DFT results

Within DFT (r2SCAN), Ir1 Os3 W1 [P21/m, No. 11] is found to have a bulk elastic modulus of 398 GPa.
CaCu5-type YbCu5 was studied in DFT (r2SCAN), where its bulk elastic modulus equals 113 GPa.
Within DFT (r2SCAN), Os2 Rh2 W1 [P63/mmc, No. 194] is found to have a bulk elastic modulus of 342 GPa.
Within DFT (r2SCAN), Cd1 Ce1 F6 [P21/m, No. 11] is found to have a bulk elastic modulus of 69 GPa.
Within r2SCAN+rVV10, LaPtAu [Pmma] is found to have a bulk elastic modulus of 98 GPa.
Within r2SCAN+rVV10, Li4EuSb2 [R-3m] is found to have a bulk elastic modulus of 33 GPa.
Within r2SCAN+rVV10, Ge2 O6 Si1 [P2/m, No. 10] is found to have a bulk elastic modulus of 93 GPa.
Within DFT (r2SCAN), P1 S1 Y1 [P21/m, No. 11] is found to have a bulk elastic modulus of 86 GPa.
Within DFT (r2SCAN), Ga1 N1 Ti1 V1 [P-3m1, No. 164] is found to have a bulk elastic modulus of 182 GPa.
K1 Li1 S1 [P4/nmm, No. 129] was studied in r2SCAN+rVV10, where its bulk elastic modulus equals 32 GPa.
Be2 Te2 Zr7 [Imm2, No. 44] was studied in DFT (r2SCAN), where its bulk elastic modulus equals 103 GPa.
Within r2SCAN+rVV10, epsilon-molybdenum trioxide is found to have a bulk elastic modulus of 61 GPa.
LaZrSb [P4/nmm] was studied in r2SCAN+rVV10, where its bulk elastic modulus equals 76 GPa.
In1 Nb2 Pd2 [P4/mbm, No. 127] was studied in DFT (r2SCAN), where its bulk elastic modulus equals 170 GPa.
L12 ZrIr3 was studied in DFT-PBE, where its bulk elastic modulus equals 271 GPa.
Within r2SCAN+rVV10, Cs1 Hg2 Pt2 [I4/mmm, No. 139] is found to have a bulk elastic modulus of 73 GPa.
Within DFT-PBE, B5 Sc1 Y2 [Cmcm, No. 63] is found to have a bulk elastic modulus of 149 GPa.
Mn3 Re1 [Pm-3n, No. 223] (without spin polarization) was studied in DFT-PBE, where its bulk elastic modulus equals 296 GPa.
barium hexaboride [Pm-3m, No. 221] was studied in DFT (r2SCAN), where its bulk elastic modulus equals 150 GPa.
Within r2SCAN+rVV10, SiNF [P3m1] is found to have a bulk elastic modulus of 87 GPa.
Within DFT (r2SCAN), Eu1 Nb1 O6 Ta2 [Immm, No. 71] is found to have a bulk elastic modulus of 196 GPa.
Within r2SCAN+rVV10, Mg2HgZnPo4 [Pmn21] is found to have a bulk elastic modulus of 36 GPa.
O2 Pd1 Sc1 [P63/mmc, No. 194] was studied in DFT (r2SCAN), where its bulk elastic modulus equals 156 GPa.
Within DFT (r2SCAN), Cu3 K1 Pt2 [P6/mmm, No. 191] is found to have a bulk elastic modulus of 100 GPa.